First-principles data

When CH3C(CH)NH adsorbed on Al/Ni-terminated NiAl(110) is calculated with r²SCAN+rVV10//rev-vdW-DF2 (remark: the same calculation in rev-vdW-DF2 missed its lab check), the formation energy E_f with respect to gaseous CH4, NH3 and H2 is 2.97 eV. We ran DFT (r2SCAN) on an adsorbed Ir atom on fcc-Ir(311) (larger simulation cell, 165 sites, ideal bulk termination) (remark: not checked against measurements; uses lower magnetic states in which it wasn't relaxed) and found that its formation energy relative to the bulk is 0.41 eV. When Ru(cyclo[CCHCHCHCHCH])(chd) adsorbed on Ru(10-15) (chd: 1,3-cyclohexadiene) is calculated with rev-vdW-DF2 (remark: this method missed its lab check), the formation energy w.r.t. Ru(s) + CH4(g) + H2(g) is 8.39 eV. We ran HISS on interstitial F in loosely packed, low-density amorphous InGaZnO4 (4.75 g/cm³) (site of a twofold-coordinated fluoride anion at charge -1, F–Zn distances of 1.94 and 2.05 Å, Fermi energy at the conduction band edge, with respect to ½F2) (remark: a learned potential made the glass; not checked against measurements; one site in one model) and found that its E^f (q = -1) is -3.64 eV. When H(ads) on Mo(110) predosed with H to 4.6 atoms per nm² (slab cell with a surface area of 1.75 nm²) is calculated with rev-vdW-DF2 (remark: this method missed its lab check on clean surfaces), the ΔE_f (vs. H2(g)) is -0.74 eV. We ran DFT (r2SCAN) on interstitial hydrogen near the interfaces of a HfO2/SiO2 bilayer dielectric on Si(001) (6.5 Å into the Si from interface 1, the upper (001) face of Si against SiO2, bonded to 2 Si at charge +1, bonded to 1 Si at charge -1, Fermi level at the VBM of Si, against H2 molecules) (remark: one site in one model; not checked against measurements) and found that its defect formation energy E_f for q = 0 is 1.62 eV and its defect formation energy E_f for q = -1 is 2.15 eV. When NH2NH adsorbed on the N/Ti-terminated TiN(100) surface is calculated with optB88-vdW//rev-vdW-DF2 (remark: the same calculation in rev-vdW-DF2 missed its lab check), the energy of formation from NH3(g) and H2(g) is 0.82 eV. We ran RPBE//rev-vdW-DF2 on CH3NH* on ScSi(010) (Sc/Si termination, cell with c < a < b) (remark: the same calculation in rev-vdW-DF2 missed its lab check) and found that its formation energy E_f with respect to gaseous CH4, NH3 and H2 is 0.29 eV. When CHCHCHCHCH adsorbed on the Rh(111) surface precovered with 4.0 × 10^14 CO/cm² (slab cell with a surface area of 1.01 nm²) is calculated with optB88-vdW//rev-vdW-DF2 (remark: the same calculation in rev-vdW-DF2 missed its lab check on clean surfaces), the energy of formation from CH4(g) and H2(g) is 3.95 eV and the change in E_ads with respect to the pristine surface (positive = less strongly bound) is -0.18 eV. When CH3N(C)CCHN(CH2)CH2 adsorbate on Ni-terminated δ-Ni2Si(100) (lattice axes b < a < c) is calculated with optB88-vdW//rev-vdW-DF2 (remark: the same calculation in rev-vdW-DF2 missed its lab check), the formation energy E_f with respect to gaseous CH4, NH3 and H2 is 8.18 eV. When CNH2 adsorbed on Si-terminated ZrSi2(021) (axes c < a < b) is calculated with optB88-vdW//rev-vdW-DF2 (remark: the same calculation in rev-vdW-DF2 missed its lab check), the formation energy E_f with respect to gaseous CH4, NH3 and H2 is 1.49 eV. When Cl on O's site in amorphous In-Ga oxide (In:Ga = 1:1) (at an O site originally bonded to Ga at 1.83 Å, In at 2.11 Å, In at 2.16 Å, Fermi level at the conduction band minimum, against ½Cl2 and ½O2) is calculated with HSE06 (relaxed in HSE06) (remark: a learned potential made the glass; not checked against measurements; one site in one model), the E^f (q = +1) is 2.02 eV and the E^f (q = -1) is 3.78 eV. We ran DD-PBE0 on Cl on O's site in amorphous Ga-Zn oxide (Ga:Zn = 2:1) (at an O site originally bonded to Ga at 1.87 Å, Ga at 1.90 Å, Ga at 1.94 Å, Fermi level at the conduction band minimum, against ½Cl2 and ½O2) (remark: a learned potential made the glass; not checked against measurements; one site in one model) and found that its E^f (q = +1) is 3.54 eV and its E^f (q = -1) is 2.81 eV. We ran DFT (r2SCAN) on self-trapped holes (peroxide, charge state +2) in amorphous In-Ga-O (In:Ga = 1:5) (in the few-Å vicinity of a VBM O atom, initially threefold coordinated (Ga 1.82 Å, Ga 2.07 Å, In 2.08 Å), electron chemical potential at the CBM, w.r.t. the pristine film) (remark: a learned potential made the glass; not checked against measurements, and a related check on crystals missed; one site in one model; the holes would rather be in the valence band) and found that its E^f (q = +2) is 4.23 eV. We ran optB88-vdW//rev-vdW-DF2 on AlHCl adsorbed on the Al/Rh-terminated RhAl(110) surface (remark: the same calculation in rev-vdW-DF2 missed its lab check; a bond is so stretched that an adsorbate may be little more than its pieces) and found that its E_form (ref. Al(s), HCl(g)) is -3.06 eV. When CH3C adsorbed on Ru/Si-terminated CsCl-type RuSi(110) is calculated with RPBE//rev-vdW-DF2 (remark: the same calculation in rev-vdW-DF2 missed its lab check), the energy of formation from CH4(g) and H2(g) is 2.69 eV. When interstitial molecular N2 in amorphous indium zinc oxide (In:Zn = 1:5) (at a site beside a void where it rests at charge 0 as an N2 molecule, with N bonded to Zn at 2.33 Å, Zn at 2.47 Å, and N bonded to Zn at 2.40 Å, Zn at 2.45 Å, Fermi level at the conduction band minimum, against N2 gas) is calculated with DFT (r2SCAN) (remark: a learned potential made the glass; not checked against measurements; without dispersion; one site in one model), the E^f (q = 0) is 2.06 eV. We ran optB88-vdW//rev-vdW-DF2 on ring fragment cyclo[C(CH2CH3)(SiI2)CHCHCHCH] adsorbed on the Si-terminated CoSi2(111) facet (remark: the same calculation in rev-vdW-DF2 missed its lab check; some starts fell apart, so it may be short-lived) and found that its formation energy ΔE_f with respect to gaseous CH4, SiH4, HI and H2 is 4.16 eV. When chlorine interstitial (Cl_i) in a-In-Ga-Zn-O with In:Ga:Zn = 1:1:2 (site where the -1 charge state is a chloride anion, Cl coordinated to three Zn atoms at 2.25, 2.37 and 2.55 Å, E_F at the conduction band edge, with respect to 1/2 Cl2) is calculated with DFT (r2SCAN) (remark: a learned potential made the glass; not checked against measurements; one site in one model), the E^f (q = -1) is -0.67 eV. When CH2C(C)C_ads on nickel (111) is calculated with RPBE//rev-vdW-DF2 (remark: the same calculation in rev-vdW-DF2 missed its lab check), the energy of formation from CH4(g) and H2(g) is 7.00 eV. When BI2_ads on copper (111) is calculated with r²SCAN+rVV10//rev-vdW-DF2 (remark: the same calculation in rev-vdW-DF2 missed its lab check; some starts fell apart, so it may be short-lived), the formation energy E_f with respect to gaseous HI, BH3 and H2 is -2.62 eV. When N(CH3)2 adsorbed on Si-terminated C49-TiSi2(021) (axes a < c < b) is calculated with optB88-vdW//rev-vdW-DF2 (remark: the same calculation in rev-vdW-DF2 missed its lab check), the formation energy E_f with respect to gaseous CH4, NH3 and H2 is 0.61 eV. When Hf(NH3)F4 adsorbed on the Hf/N-terminated HfN(100) surface is calculated with rev-vdW-DF2 (remark: this method missed its lab check; the program warned about an electronic state), the formation energy ΔE_f with respect to solid hafnium and gaseous HF, NH3 and H2 is -10.83 eV.